1. dissociation of adsorbed HCOOH into adsorbed HCOO and H on O-precovered Mo(110) (6.2 O atoms per nm²), 1.12 nm² cell: r2SCAN+rVV10//rev-vdW-DF2 (remark: the same calculation in rev-vdW-DF2 missed its lab check on clean surfaces' barriers; the layer rearranges into a higher form than its reference, and a lower one may exist; the barrier may be too high, as the path starts above the reactants' lowest state) activation energy (E$_a$) relative to the adsorbed reactant state 0.60 eV
2. the reaction CHOH* → HCO* + H* on Rh(211): RPBE//rev-vdW-DF2 activation energy (E$_a$) relative to the adsorbed reactant state 0.77 eV
3. splitting of SiHN(CH$_3$)$_2$* into N(CH$_3$)$_2$* and SiH* on the NbSi$_2$(10-12) surface with silicon as the outermost layer: rev-vdW-DF2 (remark: this method missed its lab check; the barrier may be too low, as DFT didn't follow the whole path) activation energy (E$_a$) relative to the adsorbed reactant state 0.30 eV
4. dissociation of cyclo[CCH$_2$CCHCHCHCHCH]* into cyclo[CCCH$_2$CCHCHCHCH]* and H* on the Si-terminated PtSi(011) surface (axes b < a < c): r2SCAN+rVV10//rev-vdW-DF2 (remark: the same calculation in rev-vdW-DF2 missed its lab check) activation energy (E$_a$) relative to the adsorbed reactant state 1.27 eV